Calculated properties

* monoclinic hafnium dioxide (P2_1/c), substitutional Ba impurity at the Hf site next to a H interstitial defect (Ba_Hf–H_i), net spin moment: 1 μB for charge 0, 0 μB for charge -1, metastable defect configuration for charge -1: HSE06 + one-dimensional multiphonon theory (remark: one charge is never the lowest (negative U); the host also self-traps holes; from an extrapolated curve; near or past the s-wave limit, so it only shows fast capture; such values missed their lab check badly, and real capture can be far faster) σp (direct multiphonon, 300 K, q = -1) 3e-14 cm², σp (direct multiphonon, 150 K, q = -1) 5.9e-14 cm², σp (direct multiphonon, 450 K, q = -1) 1.9e-14 cm², hole capture coefficient Cp at 300 K by direct multiphonon capture, initial charge state -1 2e-07 cm³/s, thermal activation energy of σp near 300 K, hole capture by the defect in charge state -1 -0.03 eV
* TaC (tantalum monocarbide) (Fm-3m), freestanding [100]-oriented nanowire, 0.76 nm in diameter,, periodic Ta9C9 cell of 18 atoms, current parallel to the wire, at 300 K: r2SCAN (remark: not checked against measurements) ballistic Landauer conductance 5.02 G₀, ballistic conductance per unit area 0.866 ×10¹⁵ S/m², area-normalized ballistic conductance relative to bulk 0.920, conductivity ratio σ/σ_bulk assuming equal, constant relaxation times 0.774
* N-for-O substitution at the (010)-plane 180° ferroelectric domain wall in o-phase (Pca2_1) ZrO2, same tetragonal distortion in both domains, no polar-layer offset, q = -1, defect at nonpolar parent coordinates (0.25, 0.75, 0.25), 3-coordinate O site, 54 Å² of DW per defect: r2SCAN+rVV10 (remark: not checked against measurements; the wall slides freely from some places; uncorrected for its images' field, which can attract the wall) binding energy of the defect to the domain wall, positive for attraction 0.362 eV
* clean Si0.5Ge0.5(100)-p(2×2) with buckled dimers, C atom (bonded to H and 2 C, and to Ge of the surface) of intact adsorbed RuCp2, adsorbed at an areal density of 0.82/nm²: HSE06 ΔSCF on r2SCAN+rVV10 geometries (remark: its lab check passed, but had no case like this; one random arrangement of the alloy; partly dissociated, with a bond stretched by over 18%) binding energy Eb of the carbon 1s level with respect to the vacuum level of the surface without adsorbates (calibrated to one measured line) 289.28 eV
* gaseous PH(tBu), name: (tert-butyl)hydridophosphorus: binary-encounter-Bethe (BEB) theory on G0W0 levels//ωB97X-D3(BJ) (remark: not checked against measurements) k_ion (Maxwellian electrons, kBT = 2 eV) 4.7e-16 m³/s, k_ion (Maxwellian electrons, kBT = 3 eV) 3.6e-15 m³/s, k_ion (Maxwellian electrons, kBT = 5 eV) 2.3e-14 m³/s, k_ion (Maxwellian electrons, kBT = 10 eV) 1.2e-13 m³/s
* clean Si(001)-2×1, band of the bend of GeH bonded to three Si (2 modes per cell) at the reacting site after the step NH3(g) → NH2* + H* (at neighbouring atoms of two dimers in one row (bare Ge and bare Ge)), 2.4 nm² cell: PBEsol (remark: not checked against measurements; the product may have lower forms) integrated IR absorption intensity per cell, polarised along the surface normal 0.2 km/mol
* zinc-blende boron monoarsenide, substitutional C impurity at the As site next to a B monovacancy (C_As–V_B), defect charge 0, point group C3v: PBEsol at r2SCAN's lattice (remark: another spin is lower in r2SCAN) mean bond length d_C–B from the defect C to its 3 nearest B atoms (64-atom host supercell, 1×1×1 k-mesh) 1.617 Å
* α-cristobalite SiO2(101) with 4.9 single silanols per nm², reaction Y-O-H* + TiCl4 → Y-O-TiCl3* + HCl (next cycle's ligand exchange; following O-H* + YCp3 → O-Y(C5H5)2* + CpH and then O-Y(C5H5)2* + H2O → O-Y(C5H5)(OH)* + CpH and then O-Y(C5H5)(OH)* + H2O → O-Y(OH)2* + CpH; the grafted Y is bonded to three O and one OH of the surface), 1.63 nm² cell: r2SCAN+rVV10 (remark: a surface group had already gained or lost an atom, unlike in the equation; the starting fragment isn't quite the equation's; charges from the smooth valence density) Bader charge on the reacting O atom in the transition state -1.18 e, Bader charge on the reacting H atom in the transition state 0.60 e, Bader charge on the reacting Ti atom in the transition state 2.07 e, Bader charge on the reacting Cl atom in the transition state -0.67 e
* amorphous Ga-Zn oxide (Ga:Zn = 2:1), Zn atom (bonded to 4 O; 2.73 Å from the defect) at interstitial H (charge -1; as a hydroxyl; nearest metals Ga at 2.4 Å, Zn at 2.5 Å, Zn at 2.7 Å, Ga at 3.2 Å and Ga at 3.2 Å): r2SCAN (remark: not checked against measurements; a learned potential made the glass; metals trap two of the electrons; without the cell's charged background, about 0.2 eV higher per unit of positive charge; with the core hole its sign may differ) initial-state ΔBE(Zn 1s) vs. the Zn mean in the defect-free film -0.27 eV, Zn 1s binding energy shift without final-state effects, relative to the same atom in the absence of the defect -0.58 eV
* rearranged amorphous Si3N4 with NH2 and NH, then modified by adding 0.9 HF per nm², recoil ejection of SiF from the surface, SiF given 17.08 eV along the outward surface normal as one unit, bound by 3 Si-N bonds, Si 2.60 Å beneath the top atom, 1.16 nm² cell, T = 0 K, one MD run, leaving fragment counted as the kicked atoms and any ligands that stayed on them, without those that detached: r2SCAN molecular dynamics (remark: a learned potential made the glass) F_max, restoring force on the departing fragment 8.58 eV/Å, rise of the departing fragment at the greatest force 0.85 Å
* Sb monomer at a close-packed step on Al(100): transition-state theory on PBEsol with r2SCAN+rVV10's prefactor (remark: the same calculation in r2SCAN+rVV10 missed its lab check on barriers; the prefactor is assumed, and may be tenfold off) exchange-mediated step-descent rate per path, 25 °C 2.4e-06 s⁻¹, exchange-mediated step-descent rate per path, 100 °C 0.0093 s⁻¹, exchange-mediated step-descent rate per path, 250 °C 120 s⁻¹, exchange-mediated step-descent rate per path, 400 °C 22000 s⁻¹
* gas-phase protolysis Ni(acac)2 + CH3CH(CH3)OH → Ni(CH3CH(CH3)O)(acac) + Hacac, Hacac: acetylacetone (enol), acac: acetylacetonate: ωB97X-D3(BJ) new Ni–O bond length in the first product 1.75 Å, Mayer bond order of the new Ni-O bond in the first product 1.00, Hirshfeld partial charge on the Ni atom of the first product 0.42 e, newly formed H–O bond distance in product 2 1.01 Å, Mayer bond order of the second product's new hydrogen–oxygen bond 0.86
* amorphous oxide of Ga and Zn in the atomic ratio 1:1, Ga atom (neighbours O at 1.84, 1.85, 1.85 and 1.89 Å; nearest metal Zn at 3.19 Å; 4.93 Å from the defect) at an O vacancy holding one H (charge 0; as H on metal; the missing O was bonded to 1 Ga and 3 Zn; nearest metals Zn at 1.8 Å, Zn at 1.9 Å, Ga at 1.9 Å, Ga at 2.9 Å and Zn at 3.0 Å): LAK on r2SCAN geometries (remark: not checked against measurements; a learned potential made the glass; it may ionize in a larger cell; the isotropic part lacks core polarization; this form is never the stable one in HSE06) isotropic average Tr(A)/3 of the ⁶⁹Ga hyperfine tensor 162 MHz, gallium-69 principal hyperfine value of least magnitude 158 MHz, intermediate-magnitude principal component of the gallium-69 hyperfine interaction 159 MHz, principal ⁶⁹Ga HFCC (largest in magnitude) 169 MHz
* the reaction SiFN(CH3)2* → N(CH3)2* + SiF* on Si-terminated ZrSi2(021) (axes c < a < b): rev-vdW-DF2 (remark: not checked against measurements) reaction energy E_rxn, non-interacting separate adsorbates -0.75 eV
* hydroxylated hexagonal La2O3(0001), with 10.0 OH per nm², band of the bend of OH bonded to Hf and La (mixed with the bend of OH bonded to three La; one mode per cell) at the reacting site after the step O-H* + O-HfCl3* → (O)2HfCl2* + HCl (earlier: HfCl4 binds at O-H and loses Cl as HCl), 1.2 nm² cell: r2SCAN+rVV10 (remark: one of several forms of this termination; the product may have lower forms) relative contribution of the named vibration to the band 64 %
* wurtzite GaN alloyed with Fe at 16.7% of the cation sites, 0 GPa, Ga40Fe8N48 quasirandom supercell, single configuration, one polar domain: HSE06 (remark: not checked against measurements; an electronic state is unsure) piezoelectric tensor component e33 0.76 C m⁻², piezoelectric tensor component e31 -0.39 C m⁻², piezoelectric tensor component e15 -0.24 C m⁻², substrate-clamped piezoelectric coefficient (e31,f) -0.61 C m⁻²
* the reaction Ru(dmpd)2(g) + 7/3 H2O(g) → Ru(s) + 11/6 Hdmpd(g) + 7/6 CO2(g) + 7/3 H2(g), Hdmpd: 2,4-dimethyl-1,3-pentadiene, dmpd: 2,4-dimethylpentadienyl: rev-vdW-DF2 (remark: this method missed its lab check, putting depositions too far uphill) electronic reaction energy ΔEr 0.02 eV, reaction free energy ΔG(T = 200 °C, pi = 1 bar for each gas) -1.97 eV, reaction free energy ΔG(T = 300 °C, pi = 1 bar for each gas) -2.29 eV, reaction free energy ΔG(T = 400 °C, pi = 1 bar for each gas) -2.62 eV
* reaction Mo((CH3)3CN)2(N(CH3)2)* → Mo((CH3)3CN)(N(CH3)2)* + (CH3)3CN* on Mo/Si-terminated tetragonal MoSi2(110): RPBE//rev-vdW-DF2 (remark: the saddle has no imaginary mode on a rigid slab) activation barrier relative to the adsorbed reactant 1.11 eV
* Al3Ti (titanium trialuminide) (I4/mmm), Ti substituting for Al and paired with an Al self-interstitial, most stable configuration found, D0_22 phase: PBEsol + dilute-defect thermodynamics with r2SCAN vibrations (remark: not checked against measurements) log10 of the equilibrium defect concentration per lattice site at 400 °C in the stoichiometric crystal -24.1, lg cd at thermal equilibrium, 400 °C, +0.2 at.% Al off stoichiometry, cd per lattice site -29.1, lg cd at thermal equilibrium, 400 °C, +0.2 at.% Ti off stoichiometry, cd per lattice site -19.2
* clean Mo(110), band of the in-plane vibration of H bonded to three Mo (mixed with the up-and-down vibration of H bonded to three Mo; the 3rd highest in wavenumber of 3 such; 2 modes per cell) at the reacting site before the step SiH2* → SiH* + H* (earlier: SiH4 dissociates at its bond to H, then the fragment gives H to the face), cell area 1.1 nm²: rev-vdW-DF2 (remark: not checked against measurements) integrated IR absorption intensity per cell, polarised along the surface normal 0.2 km/mol
* non-crystalline In–Ga–Zn oxide with [In]:[Ga]:[Zn] = 3:2:1, In atom (bonded to 6 O at 2.10 to 2.63 Å), non-defective cell, melt-quench realization 3: HSE06 on r2SCAN geometries (remark: such values missed their lab check, which had only other elements; a learned potential made the glass) ¹¹⁵In NMR quadrupolar coupling parameter C_Q 277 MHz
* amorphous oxide of Ga and Zn in the atomic ratio 5:1, O atom (neighbours Ga at 1.81 Å (which has 4 O), Zn at 1.90 Å (4 O), Zn at 1.97 Å (5 O); 2.46 Å from the defect) at an O vacancy with two H 3.8 and 4.0 Å away (charge +1; as unbonded H and H on metal; the missing O was bonded to 3 Ga; the metals nearest to the vacant site are Ga at 1.7 Å, Ga at 2.1 Å, Ga at 2.5 Å, Ga at 3.0 Å and Ga at 3.4 Å): HSE06 on r2SCAN geometries (remark: a learned potential made the glass; this form is never the stable one in HSE06) oxygen-17 isotropic hyperfine coupling (HFC) -18.9 MHz, ¹⁷O hyperfine coupling Axx (smallest-magnitude principal value) -9.5 MHz, ¹⁷O hyperfine principal value (intermediate in magnitude) -9.5 MHz, ¹⁷O HFC tensor principal value of greatest magnitude -37.8 MHz
* bare, unpassivated (100) TiN, C atom (in C4H13N2Si; bonded to 3 H and N; one of 4 alike) of the adsorbed product of the step SiH(NMe2)3 → SiH(NMe2)2* + NMe2*, adsorbed at an areal density of 0.86/nm²: PBEsol ΔSCF on r2SCAN+rVV10 geometries (remark: not checked against measurements; the program warned about the relaxation's electronic state; the product may have lower forms; the hole is probably overscreened in this small cell; a charge-transfer final state, so the main line may lie higher) work-function-corrected C 1s BE shift (adsorbate-free surface Φ added) relative to C coordinated to 3 H and one N in tris(dimethylamino)silane (TDMAS) vapor -1.56 eV
* wurtzite gallium(III) nitride (P6_3mc), substitutional Mg impurity at the Ga site next to a substitutional Mg impurity at the Ga site (Mg_Ga–Mg_Ga), charge -1, spin 1/2, about Cs symmetry, nucleus: Ga with 4 N at 1.93 to 1.95 Å, 1.93 Å from the atom with the most spin, mean of 2 alike: PBEsol on HSE06 geometries ⁶⁹Ga nuclear quadrupole coupling eQV_zz/h 5.83 MHz, Voronoi spin population of the atom -0.001 electrons
* amorphous oxide of In and Ga in the atomic ratio 1:5, O atom (bonded to 3 Ga; 3.00 Å from the defect) at an O vacancy (charge 0; the missing O was bonded to 1 In and 2 Ga; nearest metals In at 1.8 Å, Ga at 1.8 Å, Ga at 3.0 Å, Ga at 3.1 Å and Ga at 3.5 Å): LAK on r2SCAN geometries (remark: such values missed their lab check; a learned potential made the glass) ¹⁷O quadrupolar coupling constant C_Q 4.03 MHz
* intermediate in the aqueous oxidation of the Si-Si bond of SiF3-Si(SiH3)2GeH3 (a cluster model of SiGe) by H2O2, 3 further explicit waters, etchant at 1 mol/L, multistep oxidation; at this point: adduct: B3LYP-D4/C-PCM Si(central)–Si(leaving) bond length 2.361 Å, length of the new Si-O bond 1.803 Å, angle between the newly formed bond and the leaving-group bond 86 °
* Al7GaN8 (Cm), substitutional Pb impurity at the Al site (Pb_Al), ordered compound, not a random alloy, Wyckoff site 2a, 4 × N at d_avg = 1.90 Å: r2SCAN dNN(Pb–N) at q = +1 2.11 Å, Δr(Pb) from the lattice site, q = +1 0.01 Å, dNN(Pb–N) at q = 0 2.20 Å, Δr(Pb) from the lattice site, q = 0 0.04 Å, dNN(Pb–N) at q = -1 2.26 Å, Δr(Pb) from the lattice site, q = -1 0.13 Å
* non-crystalline In–Ga–Zn oxide with [In]:[Ga]:[Zn] = 5:1:6, O atom (neighbours Ga at 1.88 Å (which has 4 O), Ga at 1.88 Å (4 O), In at 2.37 Å (5 O), In at 2.48 Å (6 O); 2.46 Å from the defect) at interstitial H (charge -1; as H on metal; nearest metals In at 1.8 Å, Ga at 2.2 Å, Zn at 2.6 Å, Zn at 2.7 Å and Ga at 2.9 Å): r2SCAN ΔSCF (remark: not checked against measurements; a learned potential made the glass; usually not the lowest form at this charge; without the cell's charged background, about 0.2 eV higher per unit of positive charge) O 1s XPS binding energy shift vs. the mean over O atoms in the defect-free film 0.66 eV
* wurtzite beryllia (P6_3mc), Ag interstitial defect (Ag_i): DD-RSH-CAM dNN(Ag–O) at q = +3 1.81 Å, dNN(Ag–O) at q = +2 1.90 Å, dNN(Ag–O) at q = +1 1.99 Å
* amorphous InGaZnO4 (a-InGaZnO4), O atom (bonded to 2 Ga and 1 Zn; to 1 In, 1 Ga and 1 Zn without the defect; 3.65 Å from the defect) at an O vacancy holding two H (charge 0; as one H on metal and a hydroxyl; the missing O was bonded to 3 In; nearest metals In at 2.0 Å, In at 2.2 Å, In at 2.3 Å, Zn at 3.0 Å and In at 3.2 Å): r2SCAN (remark: such values missed their lab check; a learned potential made the glass; includes a lasting rearrangement of the glass) ¹⁷O quadrupolar coupling constant C_Q 4.54 MHz, EFG asymmetry parameter η 0.22
* the reaction Si2H6* → 2 SiH3* on Si-terminated C54-TiSi2(111) precovered with 1.7 C6H6 per nm², 1.82 nm² cell: r2SCAN+rVV10//rev-vdW-DF2 (remark: the same calculation in rev-vdW-DF2 missed its lab check on clean surfaces' barriers; an adsorbed state may be short-lived; it may split as it lands; the saddle is mainly another motion than the bond's breaking; further bonds break past the saddle) activation barrier relative to the adsorbed reactant 0.12 eV
* surface reaction CHNH2_ads → CNH2_ads + H_ads on CoSi2(110), Co/Si termination: rev-vdW-DF2 (remark: not checked against measurements) reaction energy E_rxn, non-interacting separate adsorbates 0.47 eV